Simulation summary

L12 NdPt3 by PBEsol => average DOS within approximately ±0.2 eV of the Fermi level 2.073 states/eV per atom, mean Fermi speed 1.235 10⁵ m/s, spin polarisation in the vicinity of the Fermi level 75.74 %, largest on-site spin moment 2.693 μB
BaNb3O6 (Cm) by LDA => average DOS within approximately ±0.4 eV of the Fermi level 0.410 states/eV per atom
IrPtGe2 (Pmn21), (010) surface, 11.0 Å film by PBEsol => specific surface energy 2.21 J m⁻²
N3NbZr2 (P-3m1), B_N center (next to 6 Zr), 1/12 substitution by PBEsol => average DOS within approximately ±0.4 eV of the Fermi level 0.344 states/eV per atom
(10-10)-oriented wurtzite gallium(III) phosphide surface, film thickness 10.0 Å by r²SCAN => E_vac − E_CBM 3.79 eV [experiment: GaP (zincblende, F-43m): electron affinity 3.65 eV (300 K)]
(100)-oriented HfNiSi2 surface (Pmn21), film thickness 3.8 Å by PBEsol => average DOS within approximately ±0.2 eV of the Fermi level 0.410 states/eV per atom
(010)-oriented Ge2NiTi surface (Pmn21), film thickness 11.8 Å by LDA => average DOS within approximately ±0.2 eV of the Fermi level 0.593 states/eV per atom
ordered Sn0.5Ge0.5Sb (P-3m1) by r²SCAN => average DOS within approximately ±0.4 eV of the Fermi level 0.436 states/eV per atom